Simulation summary

compound	symmetry	functional	result
RbLiCeBr6	P-31c	r²SCAN+rVV10	quadrupole coupling size (Br) 58.3 MHz; highest NQR line (Br) 30.4 MHz
Ni9TaSb2	#123	DFT-r2SCAN	quadrupole coupling size (Sb) 34.9 MHz; highest NQR line (Sb) 10.5 MHz
InBaF5	#15	DFT-r2SCAN	quadrupole coupling size (In) 216 MHz; highest NQR line (In) 33.8 MHz
TcK2OCl5	#62	r²SCAN+rVV10	quadrupole coupling size (Tc) 71.9 MHz; highest NQR line (Tc) 12.0 MHz; field gradient Vzz (O) -6.26 ×10²¹ V/m²; field gradient's asymmetry (O) 0.01; quadrupole coupling size (O) 3.88 MHz; highest NQR line (O) 1.16 MHz
LaKSiS4	#4	r²SCAN+rVV10	quadrupole coupling size (La) 38.8 MHz; highest NQR line (La) 7.60 MHz; field gradient Vzz (Si) -1.18 ×10²¹ V/m²; field gradient's asymmetry (Si) 0.49
PdNbTi	#129	DFT-r2SCAN	quadrupole coupling size (Nb) 41.0 MHz; highest NQR line (Nb) 6.83 MHz; field gradient Vzz (Pd) -6.01 ×10²¹ V/m²; field gradient's asymmetry (Pd) 0.00; quadrupole coupling size (Pd) 95.8 MHz; highest NQR line (Pd) 28.7 MHz
LiCO2Br	#59	r²SCAN+rVV10	quadrupole coupling size (Br) 33.2 MHz; highest NQR line (Br) 17.4 MHz
Tl2LiSbO6	#146	DFT-r2SCAN	quadrupole coupling size (Sb) 13.2 MHz; highest NQR line (Sb) 3.97 MHz
IrNiCrV	#47	DFT-r2SCAN	quadrupole coupling size (Cr) 4.77 MHz; highest NQR line (Cr) 2.55 MHz; field gradient Vzz (Ni) -0.73 ×10²¹ V/m²; field gradient's asymmetry (Ni) 0.87; quadrupole coupling size (Ni) 2.87 MHz; highest NQR line (Ni) 1.61 MHz
CuLuSrTe3	#63	r²SCAN+rVV10	quadrupole coupling size (Lu) 202 MHz; highest NQR line (Lu) 40.1 MHz; field gradient Vzz (Cu) 0.79 ×10²¹ V/m²; field gradient's asymmetry (Cu) 0.42; quadrupole coupling size (Cu) 4.18 MHz; highest NQR line (Cu) 2.15 MHz
Al2K2Sb2O7	#164	DFT-r2SCAN	quadrupole coupling size (Al) 2.04 MHz; highest NQR line (Al) 0.611 MHz; field gradient Vzz (Sb) -34.6 ×10²¹ V/m²; field gradient's asymmetry (Sb) 0.00; quadrupole coupling size (Sb) 454 MHz; highest NQR line (Sb) 136 MHz
IrKCl2F4	#132	DFT-r2SCAN	quadrupole coupling size (Cl) 41.9 MHz; highest NQR line (Cl) 21.5 MHz; field gradient Vzz (F) 17.7 ×10²¹ V/m²; field gradient's asymmetry (F) 0.29
GaGe2Si	#122	DFT-r2SCAN	quadrupole coupling size (Ge) 4.49 MHz; highest NQR line (Ge) 0.748 MHz; field gradient Vzz (Si) 0.00 ×10²¹ V/m²
InAg3Sr	#8	DFT-r2SCAN	quadrupole coupling size (In) 163 MHz; highest NQR line (In) 26.5 MHz
V2InNa3O8	#12	DFT-r2SCAN	quadrupole coupling size (V) 1.32 MHz; highest NQR line (V) 0.282 MHz
Ga2ZnNi5	#65	DFT-r2SCAN	quadrupole coupling size (Ga) 3.21 MHz; highest NQR line (Ga) 1.61 MHz
InNb2B	#166	DFT-r2SCAN	quadrupole coupling size (In) 450 MHz; highest NQR line (In) 75.0 MHz; field gradient Vzz (B) 0.04 ×10²¹ V/m²
Ga5CuTi4	#83	DFT-r2SCAN	quadrupole coupling size (Cu) 10.0 MHz; highest NQR line (Cu) 5.01 MHz
NiCsAsF6	#5	r²SCAN+U	quadrupole coupling size (Ni) 33.1 MHz; highest NQR line (Ni) 16.6 MHz; field gradient Vzz (As) -14.8 ×10²¹ V/m²; field gradient's asymmetry (As) 0.24; quadrupole coupling size (As) 111 MHz; highest NQR line (As) 56.1 MHz
ordered Ba0.5Ca0.5As	#189	r²SCAN+rVV10	quadrupole coupling size (Ca) 1.06 MHz; highest NQR line (Ca) 0.218 MHz
Ni4MnSb	#12	DFT-r2SCAN	quadrupole coupling size (Sb) 60.6 MHz; highest NQR line (Sb) 16.8 MHz
CuSnN2H12O6	#2	r²SCAN+U+rVV10	quadrupole coupling size (Cu) 59.0 MHz; highest NQR line (Cu) 29.9 MHz; field gradient Vzz (Sn) 5.65 ×10²¹ V/m²; field gradient's asymmetry (Sn) 0.36
TaCuBaSe4	#11	r²SCAN+rVV10	quadrupole coupling size (Cu) 11.6 MHz; highest NQR line (Cu) 5.81 MHz; field gradient Vzz (Ta) -11.0 ×10²¹ V/m²; field gradient's asymmetry (Ta) 0.37; quadrupole coupling size (Ta) 844 MHz; highest NQR line (Ta) 178 MHz
BiSr2Sb2	#71	r²SCAN+rVV10	quadrupole coupling size (Bi) 1285 MHz; highest NQR line (Bi) 210 MHz; field gradient Vzz (Sb) 35.0 ×10²¹ V/m²; field gradient's asymmetry (Sb) 0.90; quadrupole coupling size (Sb) 460 MHz; highest NQR line (Sb) 124 MHz
CaMn2Al10	Cmcm	DFT-r2SCAN	quadrupole coupling size (Mn) 9.51 MHz; highest NQR line (Mn) 2.60 MHz
Pd2Mg10La	#69	DFT-r2SCAN	quadrupole coupling size (Pd) 129 MHz; highest NQR line (Pd) 36.6 MHz
ScTa4C4	I4/m	DFT-r2SCAN	quadrupole coupling size (Ta) 1185 MHz; highest NQR line (Ta) 253 MHz; field gradient Vzz (C) -0.79 ×10²¹ V/m²; field gradient's asymmetry (C) 0.25
MoHf3Ca3N8	#166	DFT-r2SCAN	quadrupole coupling size (Hf) 770 MHz; highest NQR line (Hf) 149 MHz; field gradient Vzz (Mo) 1.44 ×10²¹ V/m²; field gradient's asymmetry (Mo) 0.00; quadrupole coupling size (Mo) 0.768 MHz; highest NQR line (Mo) 0.230 MHz
SnIn3Pd4	#229	DFT-r2SCAN	quadrupole coupling size (In) 51.6 MHz; highest NQR line (In) 8.61 MHz; field gradient Vzz (Sn) 0.00 ×10²¹ V/m²
YLiCsCl5	#15	r²SCAN+rVV10	quadrupole coupling size (Li) 0.034 MHz; highest NQR line (Li) 0.018 MHz; field gradient Vzz (Y) -2.44 ×10²¹ V/m²; field gradient's asymmetry (Y) 0.82
ZnSrBaTe3	#62	r²SCAN+rVV10	quadrupole coupling size (Sr) 19.2 MHz; highest NQR line (Sr) 3.14 MHz; field gradient Vzz (Zn) -2.84 ×10²¹ V/m²; field gradient's asymmetry (Zn) 0.15; quadrupole coupling size (Zn) 8.37 MHz; highest NQR line (Zn) 2.50 MHz
Ga3Pt4TiCa2	#115	DFT-r2SCAN	quadrupole coupling size (Ti) 6.75 MHz; highest NQR line (Ti) 1.45 MHz